MoOCl₄(a) → MoOCl₃(a) + Cl(a) on Si-terminated t-MoSi₂(112) predosed to a coverage of 5.6 I atoms/nm², periodic surface cell of 1.24 square nanometres; rev-vdW-DF2 (remark: this method missed its lab check on clean surfaces' barriers; the surface itself rearranges; the layer rearranges into a higher form than its reference, and a lower one may exist; the search may have missed a lower arrangement of the layer); barrier height from the adsorbed reactant to the transition state: 0.28 eV
amorphous In-Ga oxide (In:Ga = 3:1), O atom (bonded to 4 In; to 3 In and 1 Ga without the defect; 2.51 Å from the defect) at interstitial H (charge -1; as a hydroxyl; nearest metals In at 2.5 Å, In at 2.5 Å, In at 2.6 Å, In at 2.8 Å and In at 3.2 Å); LAK on r2SCAN geometries (remark: such values missed their lab check; a learned potential made the glass; metals trap two of the electrons, and in HSE06 such forms are almost never as stable as charge +1; includes a lasting rearrangement of the glass); ¹⁷O QCC (C_Q): 1.70 MHz
GaAs (gallium arsenide) in F4̄3m, #216, interstitial Be at the Ga core of the 30° Shockley partial, Burgers vector 1/6⟨112⟩, line along ⟨110⟩, glide plane (111), core structure: glide set, with its core atoms paired along the line, one defect per 16.0 Å of line; DFT-r2SCAN (remark: not checked against measurements; includes the potential of a charged line, which depends on the cell); charge transition level ε(+2/0) at the dislocation core, relative to the bulk VBM: 0.58 eV
ferroelectric orthorhombic hafnia, complex formed by fluorine incorporated on the oxygen sublattice and titanium incorporated on the hafnium sublattice (FO–TiHf), charge +2, spin 1/2, on the O site with 3 Hf at a mean 2.10 Å, about C1 symmetry, nucleus: Ti with 6 O at 1.88 to 2.10 Å and 1 F at 2.47 Å, part of the defect, 2.1 Å from the atom with the most spin; PBEsol on HSE06 geometries (remark: the electron may be partly the host's own); spin density integrated over the atom's Voronoi cell: -0.024 electrons
SiMe2(NMe2)2 adsorbed on fluorinated rutile TiO2(110), with 5.2 terminal F and 5.2 bridging F per nm², associative (non-dissociative) adsorption at 0.87 nm⁻²; rev-vdW-DF2//r2SCAN+rVV10 (remark: not checked against measurements; the gap nearly closes, so it's sensitive to the cell and method; depends on the slab's thickness; the surface is metastable, as it has a lower form); binding energy to the surface (negative if bound): -1.17 eV
single Cl-for-O substitution in an amorphous oxide with cation composition In:Ga:Zn = 4:1:1, charge +1, as a chloride ion, with Cl bonded to Zn at 2.68 Å, In at 2.71 Å, In at 2.73 Å; DFT-r2SCAN (remark: a learned potential made the glass); largest harmonic vibrational wavenumber with only the defect atoms free to move: 213 cm-1; QTAIM charge of that Cl atom: -0.70 e
amorphous InGaZnO₄ surface model (OH coverage = 6.9 nm⁻²), band of the symmetric Si-O stretch of O bonded to Ga and Si (mixed with the bend of OH bonded to Ga and In; Ga-O stretch of O bonded to Ga and Si; one mode per cell) at the reacting site after the step O-H* + O-SiH3* → (O)2SiH2* + H2 (earlier: SiH3(NiPr2) binds at O-H and loses NiPr2 as HNiPr2), slab model with a cell area of 1.2 nm²; r2SCAN+rVV10 (remark: such values missed their lab check in r2SCAN+rVV10; one small patch, and a learned potential made the glass; the product may have lower forms); ν̃_harm: 954 cm-1; harmonic wavenumber after deuteration (H → D): 954 cm-1
bilayer of GaSe-type GaInSe2 (Se-Ga-In-Se from the bottom) on SnSe2 in AbC AbbA stacking, stacking order: bottom → top, anions: uppercase, in-plane lattices: strained to match; rev-vdW-DF2 (remark: not checked against measurements); valence band edge referenced to the upper vacuum level: -6.059 eV; conduction band minimum relative to the top vacuum level: -5.602 eV
Mo(110) with no preadsorbed species, band of the bend of SiH bonded to four Mo (2 modes per cell) at the reacting site after the step SiH2* → SiH* + H* (earlier: SiH4 dissociates at its bond to H, then the fragment gives H to the face), slab model with a cell area of 1.1 nm²; rev-vdW-DF2 (remark: such values missed their lab check in r2SCAN+rVV10; the product may have lower forms); ω_harm (intensity-weighted mean): 443 cm-1
scission of surface-bound RhO(CH₂CHCH₂) into surface-bound RhO and CH₂CHCH₂ on Rh(100); harmonic transition-state theory on RPBE//rev-vdW-DF2; lg(k_fwd/s⁻¹) at 200 °C: 10.2; lg(k_fwd/s⁻¹) at 300 °C: 10.8; lg(k_fwd/s⁻¹) at 400 °C: 11.2; 300 °C reverse rate constant per site at unit coverages, log10(k/s⁻¹): 9.6
α-cristobalite SiO₂(101) with mixed OSiMe3/OH termination (2.4 and 2.4 nm⁻², respectively), etch step (*O)Si(CH3)3 + HF(g) + MeOH(g) → (*O)SiF(CH3)2 + CH3OH(g) + CH4(g) (HF replacing CH3, with MeOH as the proton's relay), in-plane supercell area: 1.63 nm2; ωB97M-V//r2SCAN+rVV10 with a CCSD(T) cluster correction (remark: not checked against measurements; a better way to the gas may need less); energy change on desorption of both gaseous products: 0.93 eV
aqueous cleavage of the Si-N bond of Si(OSi(OH)3)(OH)2-NHSiH3 (a cluster model of nitride with silica on it) by HO2⁻ (keeping its O-O bond), 3 additional explicit water molecules, 1 M etchant, associative mechanism; ωB97M-V/SMD//B3LYP-D4 (remark: this method missed its lab check); product-complex free energy at 25 °C, referenced to the free reactants: -32.8 kJ/mol
B₂H₆ adsorption complex on clean Ti(0001), coverage 0.84 per nm², reacted: split into BH2 (on Ti), BH3 (on Ti) and H (on Ti), 3 B-H bonds opened; RPBE (remark: the slab's magnetism is unchecked); shortest B-Ti bond length between adsorbate and surface: 2.22 Å
indium gallium oxide (amorphous, 2 In per 1 Ga), In atom (with a share of the trapped electrons; neighbours O at 2.12, 2.14, 2.20, 2.24 and 2.36 Å; nearest metal Ga at 3.08 Å; 2.83 Å from the defect) at interstitial H (charge -1; as a hydroxyl; nearest metals In at 2.5 Å, Ga at 2.7 Å, In at 2.8 Å, In at 2.8 Å and Ga at 2.9 Å); DFT-r2SCAN (remark: a learned potential made the glass; it may ionize in a larger cell; metals trap two of the electrons, and in HSE06 such forms are almost never as stable as charge +1; includes a lasting rearrangement of the glass); excess s-electron population in the atomic sphere over that of the same atom in the absence of the defect: 0.05
Ba-doped monoclinic Hf₀.₅Zr₀.₅O₂ (P21/c) with Ba on 3.12% of cation sites and charge-compensating vacancies on 1.56% of O sites, epitaxially strained to the (111) plane of the polar phase at 0% biaxial strain, in its own lowest-energy orientation, single Zr₁₆Hf₁₅BaO₆₃ SQS; r2SCAN+rVV10 (remark: not checked against measurements; the monoclinic phase is strongly distorted); relative energy with respect to the ferroelectric Pca2_1 film: 69.7 meV per formula unit
aqueous exchange reaction with reactants H₃PO₄ + TiF₃(OSi(OH)₃) and products TiF₃(OP(O)(OH)₂) + Si(OH)₄, pure water as a continuum only, non-dissociated solutes at 1 mol/L; ωB97M-V/SMD//B3LYP-D4 (remark: checked against only a few measurements); reaction free energy at 25 °C: 10.4 kJ/mol; ΔE_elec of reaction: 13.8 kJ/mol
amorphous In-Ga-Zn oxide (In:Ga:Zn = 5:1:6), In atom (neighbours O at 2.01, 2.06, 2.11 and 2.16 Å; nearest metal Zn at 2.92 Å; 2.59 Å from the defect) at an O vacancy (charge +2; the missing O was bonded to 2 In and 1 Ga; nearest metals Ga at 1.8 Å, In at 2.4 Å, In at 2.6 Å, Zn at 3.2 Å and In at 3.5 Å); HSE06 ΔSCF on r2SCAN geometries (remark: not checked against measurements; a learned potential made the glass; without the cell's charged background, about 0.2 eV higher per unit of positive charge); EB(In 3d) − ⟨EB(In 3d, defect-free film)⟩: 0.78 eV
indium zinc oxide (amorphous, 2 In per 1 Zn), O atom (neighbours Zn at 1.98 Å (which has 3 O), Zn at 2.09 Å (5 O), In at 2.20 Å (6 O), In at 2.23 Å (5 O); 2.45 Å from the defect) at an O vacancy (charge 0; the missing O was bonded to 3 In and 1 Zn; nearest metals In at 1.7 Å, Zn at 1.8 Å, In at 2.2 Å, In at 3.0 Å and In at 3.3 Å), 1 eV smearing, energy calibration from the experimental ZnO peak position; r2SCAN with half a core hole (remark: not checked against measurements; a learned potential made the glass; it may ionize in a larger cell); X-ray absorption cross-section σ at O K-edge peak 1 of 2: 0.97 Mb; σ_peak (O K-edge, 2nd of 2 peaks): 1.00 Mb
Si (silicon), complex formed by gold at a substitutional site and interstitial vanadium, spin magnetic moments of 2 and 1 μB in charge states +2 and +1, respectively; DD-r2SCAN (remark: may be a broken-symmetry spin state); total mass-weighted distortion ΔQ (+2/+1): 1.20 amu^½ Å; maximum atomic displacement between charge states +2 and +1: 0.08 Å
atomic H adsorbed on Si-terminated C54-TiSi2(111) precovered with 17.6 H per nm², periodic surface cell of 1.36 square nanometres; rev-vdW-DF2 (remark: the surface itself rearranges; the layer has a lower arrangement that the search missed; the search may have missed a lower arrangement of the layer; may include a further rebuilding of the surface); minimum adsorbate–surface H–Si distance: 1.65 Å; minimum adsorbate–surface H–Ti distance: 1.85 Å
Zr at the Ru(0001)/TiN(111) coincidence interface with Ti-terminated TiN, interfacial solute density of one atom per 1.01 nm², 16:13 surface cells in coincidence at 13.9°, TiN side strained by 0.3% and 0.3%; DFT-PBEsol (remark: the same calculation in r2SCAN missed its lab check; an idealized interface, with no sites tried inside the TiN; the conductor would break within itself first); solute-induced change in the work of separation per solute atom in the Rice-Wang model, solute on the Ru side after fracture (negative = embrittling): -1.32 eV
indium zinc oxide (amorphous, 1 In per 2 Zn), O atom (bonded to 1 In and 3 Zn at 2.05 to 2.16 Å), quenched sample no. 6, free of defects; DFT-r2SCAN (remark: such values missed their lab check; a learned potential made the glass); ¹⁷O QCC (C_Q): 5.72 MHz; η (EFG): 0.30
Al(CH₃)F₂* → Al(CH₃)F* + F* over the clean Al-terminated D023-ZrAl₃(110) surface; harmonic transition-state theory on optB88-vdW//rev-vdW-DF2 (remark: the same calculation in rev-vdW-DF2 missed its lab check on barriers); lg(k_fwd/s⁻¹) at 200 °C: 8.5; lg(k_fwd/s⁻¹) at 300 °C: 9.4; lg(k_fwd/s⁻¹) at 400 °C: 10.0; 300 °C reverse rate constant per site at unit coverages, log10(k/s⁻¹): 11.1; log10 of the reaction probability per gas-surface collision at 300 °C: 0.0
amorphous In-Ga-Zn oxide (In:Ga:Zn = 2:1:3), O atom (bonded to 1 In, 1 Ga and 1 Zn; 2.89 Å from the defect) at an O vacancy holding one H (charge -1; as H on metal; the missing O was bonded to 2 In, 1 Ga and 1 Zn; nearest metals In at 1.8 Å, In at 2.2 Å, Ga at 2.4 Å, Zn at 2.8 Å and Zn at 3.4 Å); HSE06 on r2SCAN geometries (remark: such values missed their lab check; a learned potential made the glass; it may ionize in a larger cell; metals trap two of the electrons, and in HSE06 such forms are almost never as stable as charge +1; includes a lasting rearrangement of the glass); ¹⁷O QCC (C_Q): -2.36 MHz